Calculated properties

Compound & Space group & Functional & Result \\
\hline
tetragonal VW₂Cr & P4/mmm, tetragonal & DFT (r2SCAN) & imaginary dielectric function ε2 (interband only) at 3 eV 22; imaginary dielectric function ε2 (interband only) at 5 eV 22 \\
cubic K₂NaCrCl₆ & Fm-3m, cubic & r²SCAN+U+rVV10 & E_hull 16 meV/atom; density 2.45 g cm⁻³ \\